DFT results

Formula & Symmetry & System & Theory & Remark & Result \\
\hline
InS & - & atomically thin sheet, -0.75% equibiaxial in-plane strain & PBE0@PBE & - & ionisation energy 7.3 eV \\
AlB3N4 & C2/m & - & PET-OMat-S (machine-learned potential) & doubtful: it includes the strain energy of another functional's geometry & enthalpy of formation -0.9 eV per atom \\
layered perovskite Nb2LaLiO7 & I-4m2 & - & r²SCAN & - & harmonic average of the effective mass of holes over crystal directions 1.518 m_e \\
2H-WS2 & P63/mmc & +3% biaxial strain in the (0001) plane & r²SCAN+rVV10 & - & electron effective mass m* 0.40 m_e \\
AgK5Te3 & P-62m & - & PW91 & - & calculated band gap 1.2 eV \\
AcH2 & Fm-3m & under uniaxial strain of -2.25% in the [111] direction & PBEsol & - & average volume per atom 16 Å³/atom \\
SnPb3O4 & I4mm & +1.2% biaxial strain in the (001) plane & GW (G₀W₀@PBE) & - & calculated smallest direct gap 2.120 eV \\
W3MoSe2Te6 & Pm & +1% biaxial strain in the (001) plane, other dimensions held & PBE+D3(BJ) & - & mean NN distance 2.652 Å; shortest Te–neighbor distance in the first coordination shell 2.689 Å; distance from Te to its farthest first-shell neighbor 2.839 Å \\